DFT results

1. CuAu-ordered In<sub>0.5</sub>Ga<sub>0.5</sub>P (P-4m2): GFN1-xTB (tight binding) Voigt–Reuss–Hill shear modulus 32.26 GPa, Hill-averaged Young's modulus 84.23 GPa, C11 120.8 GPa, C12 38.39 GPa, C13 57.20 GPa, C33 102.8 GPa
2. Ti2V2Si3Ge (Pm): MACE-MPA-0 (machine-learned potential) Voigt–Reuss–Hill shear modulus 90.69 GPa, Hill-averaged Young's modulus 224.7 GPa, Poisson's ratio ν<sub>H</sub> in the Hill approximation 0.239, longitudinal acoustic velocity (polycrystalline average) 7.146 km s⁻¹, polycrystalline transverse sound velocity 4.185 km s⁻¹, Θ<sub>D</sub> (elastic) 570.4 K